Calculated properties

| Compound | System | Method | Remark | ¹⁷O Fermi contact term [MHz] | ¹⁷O dipolar hyperfine coupling T (A∥ = a_iso + 2T) [MHz] |
|---|---|---|---|---|---|
| monoclinic HfO₂ | Hf-site Os, charge +2, spin 1, about C1 symmetry, nucleus: O with 1 Os at 2.01 Å and 3 Hf at 2.19 to 2.32 Å, 2.01 Å from the atom with the most spin | r2SCAN on HSE06 geometries | in a test radical the isotropic part was over 25% off the all-electron value | -6.19 | -3.93 |